Simulation summary

When HI_ads + O_ads → OH_ads + I_ads on silicon-terminated IrSi(011) (indexed with b < a < c) is calculated with rev-vdW-DF2, the d(I–H) at the transition state for the bond being cleaved is 1.64 Å, the H–O distance in the transition state, forming bond is 3.63 Å, the modulus of the imaginary harmonic frequency of the transition structure on a rigid slab is 119 cm^-1, the net charge on the adsorbate at the saddle point (Bader partitioning) is -1.16 e and the ZPE difference between transition state and initial state is -0.01 eV. We ran rev-vdW-DF2 on the reaction Me-amd* + HI* → HMe-amd* + I* on Ni(111) (HMe-amd: N,N'-dimethylacetamidine, Me-amd: N,N'-dimethylacetamidinate) and found that its d(I–H) at the transition state for the bond being cleaved is 1.70 Å, its N–H distance in the transition state, forming bond is 2.36 Å, its modulus of the imaginary harmonic frequency of the transition structure on a rigid slab is 258 cm^-1, its net charge on the adsorbate at the saddle point (Bader partitioning) is -0.35 e and its ZPE difference between transition state and initial state is -0.01 eV.